DFT results

- MgSc$_{3}$In$_{2}$ [P$\bar{3}$m1]: hybrid DFT (HSE06) (remark: doubtful: it includes the strain energy of another functional's geometry) formation enthalpy -0.4 eV atom⁻¹